Computed values

Formula	Space group	Case	Theory	Remark	Isotropic ⁷⁵As hyperfine coupling a [MHz]	Axial ⁷⁵As hyperfine coupling b (A∥ = a + 2b) [MHz]
zinc-blende GaAs	F-43m	Si on Ga's site next to a vacancy of Ga, charge -1, spin 1/2, about C1 symmetry, nucleus: As with 3 Ga at 2.42 to 2.46 Å, 3.6 Å from the atom with the most spin	DD-PBE0 on HSE06 geometries	the isotropic part lacks core polarization	188	33.2